{"compound": "elementary step Zn(C₂H₅)₂* → Zn(C₂H₅)* + C₂H₅* on Mo(110) at an Br precoverage of 5.3 nm⁻²", "system": "A = 1.12 nm²", "method": "rev-vdW-DF2", "remark": "the layer rearranges into a higher form than its reference, and a lower one may exist", "Zn-C separation at the saddle point for the dissociating bond [Å]": 2.42, "TS imaginary mode frequency with a frozen slab (absolute value) [1/cm]": 91, "net Bader charge on the adsorbate in the activated complex [e]": -0.33, "zero-point energy contribution to the forward activation barrier [eV]": -0.02}
{"compound": "clean amorphous InGaZnO₄ after addition of HCl at 3.4 nm⁻²", "system": "recoil ejection of Cl from the surface, PKA: Cl with 1 Cl–In bond to the surface, depth from topmost atom: 0.01 Å, direction: outward normal, cell: 1.16 nm², temperature: 0 K", "method": "r2SCAN+rVV10 on r2SCAN geometries", "remark": "not checked against measurements; a learned potential made the glass", "E_removal (neutral Cl to infinite separation, unrelaxed) [eV]": 4.15}
{"compound": "rearranged configuration of clean monoclinic ZrO₂(001) after F-for-O substitution (0.9 O nm⁻², 2 F per O)", "system": "cell area 1.07 nm²", "method": "r2SCAN+rVV10", "remark": "a rebuilt layer, which a real surface needn't reach", "initial mean Bader charge of surface Zr later bonded to 1 added F [e]": 2.61, "mean Bader charge of surface Zr bonded to 1 added F, after modification [e]": 2.66, "⟨d(Zr–O)⟩ of the intact back bonds before modification for surface Zr bonded to 1 of the added F atoms [Å]": 2.124, "mean d(Zr–O) of intact back bonds, post-modification, surface Zr with 1 added F [Å]": 2.134}
{"compound": "gaseous AlCl(OEt)", "system": "name: chloro(ethoxo)aluminium", "method": "binary-encounter-Bethe (BEB) theory on G0W0 levels//ωB97X-D3(BJ)", "remark": "not checked against measurements", "⟨σ_ion v⟩ for Maxwellian electrons at kT_e = 2 eV [m³/s]": 3.7e-16, "⟨σ_ion v⟩ for Maxwellian electrons at kT_e = 3 eV [m³/s]": 3e-15, "⟨σ_ion v⟩ for Maxwellian electrons at kT_e = 5 eV [m³/s]": 1.9e-14, "⟨σ_ion v⟩ for Maxwellian electrons at kT_e = 10 eV [m³/s]": 1e-13}
{"compound": "rock-salt PbSe", "space_group": "Fm-3m", "system": "Sr on Pb's site, with the pure elements as reservoirs", "method": "rev-vdW-DF2 with HSE06 band edges", "remark": "not checked against measurements", "formation energy for EF in the middle of the band gap [eV]": -3.07, "lowest-formation-energy charge state at midgap [e]": 0.00}
{"compound": "bare TiN(100)", "system": "ordered monolayer of the carboxylic acid C19H38O2 (R-COOH → RCOO* + ½ H2, R = octadecyl), 3.74 molecules per nm², 1 per cell", "method": "rev-vdW-DF2", "remark": "this kind of calculation missed its lab check; such tilts were far too large", "chain tilt angle from the surface normal [degrees]": 48}
{"compound": "interstitial H in amorphous In-Si oxide (In:Si = 5:1)", "system": "Fermi level at the conduction band minimum, against ½H2", "method": "DFT-HSE06", "remark": "a learned potential made the glass; not checked against measurements", "sample-to-sample standard deviation of the lowest-energy-site formation energy, charge state +1 [eV]": 0.15, "σ(E_f) across samples (lowest-energy site, q = -1, only the hydride for q = -1) [eV]": 0.34}
{"compound": "Ge(111), with one H on each top Ge atom, after adsorbing 1.6 H per nm²", "system": "removal of one surface atom as GeH(g), 1.25 nm² cell", "method": "HSE06//r2SCAN+rVV10", "remark": "not checked against measurements; a rebuilt layer, which a real surface needn't reach; an upper bound", "energy of removal at the most favourable site found, using surface ligands where any are needed [eV]": 5.67}
{"compound": "hydroxylated tetragonal SrTiO3(001), SrO-ended, with 3.3 OH that bridge two Sr and 3.3 lattice OH per nm²", "system": "band of the bend of OH bonded to two Sr (mixed with the Ti-O stretch of OH bonded to two Sr and Ti; skeletal bend at OH bonded to two Sr and Ti; 5 modes per cell), simulation cell of 1.2 nm²", "method": "r2SCAN+rVV10", "remark": "such values missed their lab check in r2SCAN+rVV10; the real surface's full reconstruction is left out", "intensity-weighted harmonic frequency ΣI_iω_i/ΣI_i [1/cm]": 469, "harmonic wavenumber after deuteration (H → D) [1/cm]": 358}
{"compound": "B4 ZnO", "system": "Cu(Zn)-V(O) complex, N↑ − N↓ equivalent to 0 μB at q = +1 and 1 μB at q = 0", "method": "DFT-r2SCAN", "remark": "one charge is never the lowest (negative U); one vibration describes it poorly; such barriers missed their lab check, and real ones can be far lower", "classical electron capture barrier at charge +1 from the configuration coordinate diagram [eV]": 0.32, "classical hole capture barrier at charge 0 from the configuration coordinate diagram [eV]": 0.01}
{"compound": "near-interfacial O vacancy in the am-Al₂O₃/SnO(001) heterostructure", "system": "7.6 Å into the SnO from interface 1, total charge 0, reaction: the O vacancy + H2 → 2 H on its cations", "method": "HSE06+D3(BJ)", "remark": "one path at one site in one model; not checked against measurements", "initial-state energy, EIS, with the lone neutral site and H₂ in the gas phase as the energy zero [eV]": 1.08, "ETS relative to neutral site + H₂(g) [eV]": 1.34, "formation energy of the final state from the neutral site and gas-phase H₂ [eV]": 0.35}
{"compound": "dissociation of adsorbed HCHO into adsorbed CH₂ and O on C₂H₅-precovered Ru(0001) (5.9 C₂H₅ per nm²)", "system": "A = 1.02 nm²", "method": "r2SCAN+rVV10//rev-vdW-DF2", "remark": "the same calculation in rev-vdW-DF2 missed its lab check on clean surfaces' barriers; any barrier to entering the layer is left out", "saddle-point energy with respect to the gaseous reactant [eV]": 0.01}
{"compound": "hexagonal La₂O₃", "space_group": "P3̄m1", "system": "Ge(La)-Si(La) complex, charge +1, spin 1/2, about C1 symmetry, nucleus: La with 7 O at 2.31 to 3.01 Å, 4.88 Å from the atom with the most spin", "method": "DFT-HSE06", "remark": "this charge is never the stable one; the isotropic part lacks core polarization", "¹³⁹La Fermi contact hyperfine coupling [MHz]": 12.9, "anisotropic HF constant b of ¹³⁹La (defined by A∥ = a + 2b) [MHz]": 2.39}
{"compound": "β-Ga₂O₃:V (C2/m, [V] = 6.3×10²⁰ cm⁻³, on 1.67% of Ga sites)", "system": "charge-neutral periodic doping, site bonded to 6 oxygen atoms, cell fixed to the undoped r2SCAN lattice, no spin-orbit interaction", "method": "TASK on r2SCAN geometries", "remark": "not checked against measurements", "computed Ē(lowest majority-spin V d gap level) − E_VBM [eV]": 2.35, "computed bottom of the lowest majority-spin V d level in the gap (above the valence band edge) [eV]": 2.35, "computed top of the lowest majority-spin vanadium d state in the gap, referenced to the valence band top [eV]": 2.35, "filling of the lowest majority-spin V d level in the gap [%]": 100, "share on V of the lowest majority-spin V d level in the gap [%]": 88}
{"compound": "α-cristobalite SiO₂(101) with single silanols (one OH per surface Si) at 4.9 per nm²", "system": "reaction O-TaCl4* + AlHMe2 → O-TaHCl3* + AlMe2Cl (ligand swap with a co-reactant; following O-H* + TaCl5 → O-TaCl4* + HCl; the grafted Ta is bonded to one O and one OH of the surface), surface supercell of 1.63 nm²", "method": "r2SCAN+rVV10", "remark": "not checked against measurements", "ΔE_rxn from the separated reactants to the separated products [eV]": -0.36, "overall reaction energy at the best site found, separated reactants to separated products [eV]": -0.44, "ΔE_rxn from the separated reactants to the adsorbed products, prior to desorption [eV]": -1.64, "desorption energy of the gaseous product [eV]": 1.28}
{"compound": "amorphous In-Ga-Zn-O (In:Ga:Zn = 1:1:4)", "system": "O atom (of those within 4 Å) whose 1s level changes most at an O vacancy (charge 0)", "method": "r2SCAN ΔSCF", "remark": "not checked against measurements; a learned potential made the glass; some sites may ionize in a larger cell; some sites include a lasting rearrangement of the glass", "O 1s XPS binding-energy shift from the element's average in the defect-free film (mean over the 3 sites with a bonding environment of 1 In, 1 Ga and 2 Zn) [eV]": 0.10, "O 1s core-level shift (CLS) averaged over the 5 sites with 4 Zn as bonded neighbours and referenced to the mean O binding energy in the defect-free film [eV]": -0.02}
{"compound": "a 2-atom Nb cluster on monolayer 1T-SnS2", "system": "lowest form found, including any reaction with the surface", "method": "HSE06+D3(BJ)//r2SCAN+rVV10", "remark": "the same calculation in r2SCAN+rVV10 missed its lab check; it reacts with the surface, and a lower structure may well be missing", "energy gain per atom on clustering of isolated adatoms (positive if clustering is favorable) [eV]": 0.65, "energy released per atom on forming the adsorbed cluster from free gas-phase atoms (positive if exothermic) [eV]": 6.54}
{"compound": "Int-1 in the H₃O⁺-assisted cleavage by H₃PO₄ of the Si-N bond of Si(NH₂)(OH)₂-N(SiH₃)₂, a cluster model of SiN, in aqueous solution", "system": "3 further explicit waters, etchant at 1 mol/L, its parts already together, associative path; at this point: adduct", "method": "ωB97M-V/SMD//B3LYP-D4", "Si-N WBO (bond to leaving group)": 0.68, "IAO charge on the central Si atom [e]": 1.81, "IAO charge on the leaving N [e]": -1.35}
{"compound": "ZrSiO4", "space_group": "I41/amd", "system": "interstitial H next to interstitial H, charge +1, spin 1/2, about C1 symmetry, nucleus: Si with 4 O at 1.60 to 1.69 Å, 3.87 Å from the atom with the most spin", "method": "r2SCAN on HSE06 geometries", "remark": "this charge is never the stable one", "Voronoi atomic spin population ρ [electrons]": 0.001}
{"compound": "hydroxylated monoclinic HfO₂(001) surface (7.6 bridging OH/nm²)", "system": "F atom (bonded to Hf of the surface) of reacted F2 (split into 2 × F (on Hf)), θ = 0.95 nm⁻²", "method": "r2SCAN on r2SCAN+rVV10 geometries", "remark": "other products may be lower", "Bader atomic charge q(F) in the electronic ground state [e]": -0.73, "Bader charge on core-ionised F, counting the hole's positive charge [e]": 0.02, "adsorbate Bader electron gain in the core-hole state (overstates charge transfer)": 0.24}
{"compound": "zinc blende AlN with Li on 4.17% of the cation sites and Si on 8.33% of the cation sites", "system": "stress-free, one quasi-random Al42Si4Li2N48 cell", "method": "r2SCAN+rVV10", "average effective coordination number of Al": 3.9, "mean bond length at Al sites [Å]": 1.884, "average effective coordination number of Li": 4.0, "mean bond length at Li sites [Å]": 2.021, "average effective coordination number of Si": 3.9, "mean bond length at Si sites [Å]": 1.772}
{"compound": "•O=Hf2 center near the interface of a-HfO₂ with single-layer WS₂", "system": "1.2 Å from interface 1 on the amorphous HfO₂ side", "method": "HSE06+D3(BJ)", "remark": "one site in one model; one charge is only metastable; the glass itself may hold the carrier; this method missed its lab check; includes rebonding", "configuration coordinate displacement ΔQ for the +1/-1 transition [amu^½ Å]": 14.6}
{"compound": "IrAl", "space_group": "Pm3̄m", "system": "vacancy-mediated migration of titanium, occupying the Ir lattice site, associated with a missing Ir atom", "method": "optB86b-vdW on r2SCAN geometries", "remark": "not checked against measurements", "binding energy of the solute–vacancy pair (positive values mean binding) [eV]": 0.01}
{"compound": "amorphous In-Ga-Zn-O (In:Ga:Zn = 2:1:3)", "system": "Ga atom (bonded to 5 O at 1.85 to 2.00 Å), melt-quench model no. 6, without defects", "method": "HSE06 on r2SCAN geometries", "remark": "such values missed their lab check; a learned potential made the glass", "nuclear quadrupole coupling constant C_Q of ⁷¹Ga [MHz]": 15.3}
{"compound": "a Ga dangling bond (backed by two As and one O) with added NH2 near the interface of Al2O3 on cation-terminated In0.5Ga0.5As(001)", "system": "0.3 Å into the In0.5Ga0.5As from interface 2, the lower cation-terminated (001) face of In0.5Ga0.5As against Al2O3", "method": "HISS", "remark": "one site in one model; the site was built around H, so may be tight; a lower structure may be missing; the passivant also bonds to other atoms; not checked against measurements", "NH₂ binding energy (positive = bound) vs. the free radical, charge state 0 before and after [eV]": 3.52, "Eb(NH₂) relative to the isolated NH₂ radical, Eb > 0 if bound, EF = EV of In₀.₅Ga₀.₅As [eV]": 2.13, "binding energy of NH₂ relative to the free radical (positive = bound), Fermi energy at the In₀.₅Ga₀.₅As gap centre [eV]": 2.54, "binding energy of NH₂ (positive for bound) referenced to the free NH₂ radical, EF at the conduction-band minimum of In₀.₅Ga₀.₅As [eV]": 2.96}
{"compound": "AlP", "space_group": "F4̄3m", "system": "interstitial zinc at the 30° Shockley partial with an phosphorus core, Burgers vector 1/6⟨112⟩, line along ⟨110⟩, glide plane (111), core structure: glide set, with its core atoms paired along the line, one defect per 15.5 Å of line", "method": "DFT-r2SCAN", "remark": "this method missed its lab check in Si", "defect–dislocation binding energy at EF = EV + 1.04 eV, positive for attraction [eV]": 2.31, "defect–dislocation binding energy at EF = EV + 1.38 eV, positive for attraction [eV]": 2.99}
{"compound": "solid Zn4(C5H9O)4(Et)4 (C5H9O has SMILES [O-]CC1CCC1)", "system": "molecular crystal, space group I41/a, 2 formula units per primitive cell", "method": "rev-vdW-DF2", "mass density [g cm⁻³]": 1.531, "lattice constant a [Å]": 16.772, "lattice constant c [Å]": 11.077, "lowest optical phonon frequency at Γ [1/cm]": 31}
{"compound": "gas-phase ion-pair formation e⁻ + MoOCl(OiPr) → MoCl(OiPr)⁺ + O⁻ + e⁻", "method": "CCSD(T)//ωB97X-D3(BJ)", "remark": "not checked against measurements; some of this molecule's thresholds have a large triples correction", "minimum energy thermochemically required for the reaction at 0 K [eV]": 12.62}
{"compound": "3C-SiC", "system": "Se(C), net charge: +1, unpaired electrons: 1", "method": "HSE06 (partly with r2SCAN force constants) + T-matrix", "remark": "not checked against measurements; the defect's scattering is probably a little low; a charged defect's resonance can depend on the cell's size; leaves out scattering by the defect's spin or reorientation", "lowest resonance frequency in phonon scattering from the phase shifts, including broad resonances [THz]": 5.3}
{"compound": "a-HfO₂/a-InGaZn₄O₇ stack", "system": "O atom (bonded to 1 Ga at 1.88 Å and 3 Zn at 2.02 to 2.17 Å; 5.0 Å from the defect's centre; 5.8 Å into the amorphous InGaZn4O7 from the other interface) at an O vacancy (charge 0; 5.5 Å into the amorphous InGaZn4O7 from the interface) in a stack", "method": "r2SCAN ΔSCF on HSE06 geometries", "remark": "atoms' shifts narrowly missed their lab check; one small model of the interface", "O 1s binding energy shift relative to the average inside the defect-free amorphous InGaZn₄O₇ [eV]": 0.15}
{"compound": "monoclinic ZrO2(010) between TiN(001) electrodes", "system": "Ti atom (bonded to 4 N at 2.04 to 2.14 Å and 1 O at 2.23 Å; 3.3 Å from the defect's centre; in the electrode's outer plane) at Al on N's site (2.4 Å into the monoclinic ZrO2(010) from the electrode's outer plane) in a stack", "method": "PBEsol ΔSCF on r2SCAN geometries", "remark": "atoms' shifts narrowly missed their lab check; one small model of the interface; the stack has a lower, rebuilt form; includes a wider rearrangement of the stack; atoms move off their sites; the stack's own moments are left out", "Ti 2p chemical shift relative to the same atom in the absence of the defect [eV]": -0.37, "Ti 2p initial-state shift referenced to the same atom without the defect [eV]": -0.40, "Ti 2p ΔBE, final-state part (with defect minus without, same atom) [eV]": 0.03}
{"compound": "amorphous In-Ga-O with In:Ga = 1:2", "system": "Ga atom (bonded to 4 O; 3.74 Å from the defect) at interstitial H (charge +1; as a hydroxyl; nearest metals Ga at 2.5 Å, In at 2.9 Å, In at 2.9 Å, Ga at 3.0 Å and Ga at 3.2 Å)", "method": "DFT-r2SCAN", "remark": "such values missed their lab check; a learned potential made the glass; the structure isn't a minimum in HSE06", "nuclear quadrupole coupling constant C_Q of ⁷¹Ga [MHz]": -12.4, "asymmetry parameter of the nuclear quadrupole interaction": 0.47}